formula & space group & system & functional & result & lab value \\
\hline
BNaS4Ta3 & Pm & without spin polarization & r²SCAN & density 7.09 g/cm³; cohesive energy 6.01 eV/atom; states at Fermi level 0.25 per eV per atom & - \\
orthorhombic perovskite F3NaNi & - & - & PBE & density 3.90 g/cm³; energy above competing phases -43 meV/atom; cohesive energy 4.02 eV/atom & - \\
FeMnSb & P4/nmm & - & r²SCAN+rVV10 & density 7.45 g/cm³; energy above competing phases 113 meV/atom; cohesive energy 3.77 eV/atom; states at Fermi level 0.08 per eV per atom & - \\
PRuTa & P-62m & - & r²SCAN & density 12.33 g/cm³; energy above competing phases 92 meV/atom; cohesive energy 6.63 eV/atom; states at Fermi level 0.69 per eV per atom & - \\
ScAuZn & Cmcm & - & r²SCAN & density 9.48 g/cm³; energy above competing phases -24 meV/atom; cohesive energy 3.64 eV/atom; states at Fermi level 0.37 per eV per atom & - \\
Pt3Sn & I4/mmm & - & PBE & density 17.40 g/cm³; cohesive energy 5.28 eV/atom; states at Fermi level 0.64 per eV per atom & - \\
Gd2BeO4 & Pnma & - & r²SCAN & density 6.93 g/cm³; energy above competing phases 100 meV/atom; cohesive energy 6.72 eV/atom & - \\
Al(OH)F2·H2O & C2/m & - & r²SCAN+rVV10 & density 2.40 g/cm³; energy above competing phases 17 meV/atom; cohesive energy 4.54 eV/atom & - \\
FLu2NSe & P3m1 & - & r²SCAN & density 9.02 g/cm³; energy above competing phases 104 meV/atom; cohesive energy 5.93 eV/atom & - \\
CaO6Sr2U & P2_1/c & - & r²SCAN+U & density 5.98 g/cm³; energy above competing phases -18 meV/atom & - \\
F6LiMn2 & P4_2nm & - & r²SCAN+U & density 3.60 g/cm³ & - \\
Na4P2O7 & Cm & - & r²SCAN & density 2.61 g/cm³; energy above competing phases 71 meV/atom; cohesive energy 4.73 eV/atom & Na4P2O7 (P212121): density 2.45 g/cm³ \\
ClNa & Cmcm & - & r²SCAN & density 2.07 g/cm³; energy above competing phases 77 meV/atom; cohesive energy 3.21 eV/atom & ClNa (halite, Fm-3m): density 2.16 g/cm³ (298 K); ClNa (rock-salt, Fm-3m): cohesive energy 3.25 eV per atom \\
CuFeTi2 & Fm-3m & - & PBE & density 6.52 g/cm³; energy above competing phases 88 meV/atom; cohesive energy 4.95 eV/atom; states at Fermi level 0.78 per eV per atom & - \\
ClLiO4 & I-4 & - & r²SCAN & density 1.94 g/cm³; energy above competing phases 73 meV/atom; cohesive energy 3.01 eV/atom & ClLiO4 (orthorhombic, Pnma): density 2.428 g/cm³ \\
LiN2Nb & I4_1/amd & - & r²SCAN & density 5.29 g/cm³; energy above competing phases 14 meV/atom; cohesive energy 5.52 eV/atom; states at Fermi level 0.02 per eV per atom & - \\
RbNaSc2O4 & C2/m & - & r²SCAN & density 4.00 g/cm³; energy above competing phases 71 meV/atom; cohesive energy 5.61 eV/atom & - \\
CrMgMn3O8 & Cm & - & r²SCAN+U & density 4.31 g/cm³; energy above competing phases 42 meV/atom & - \\
N2RuTa2 & I4/mmm & - & r²SCAN & density 14.24 g/cm³; cohesive energy 7.29 eV/atom; states at Fermi level 0.283 per eV per atom & - \\
C2CdO6Rb2 & R-3m & - & r²SCAN & density 4.26 g/cm³; energy above competing phases 9 meV/atom; cohesive energy 4.87 eV/atom & - \\
B2FeO4 & C222_1 & - & r²SCAN+U & density 3.91 g/cm³; energy above competing phases 55 meV/atom & - \\
O7S2Sr & C2/c & - & PBE & density 2.52 g/cm³; energy above competing phases 22 meV/atom; cohesive energy 4.73 eV/atom & - \\
CsInBr3 & Fm-3m & - & r²SCAN & density 4.23 g/cm³; energy above competing phases 22 meV/atom; cohesive energy 2.84 eV/atom & - \\
PS3Sc3 & Pmmm & - & r²SCAN+rVV10 & density 3.07 g/cm³; energy above competing phases 42 meV/atom; cohesive energy 5.66 eV/atom; states at Fermi level 0.01 per eV per atom & - \\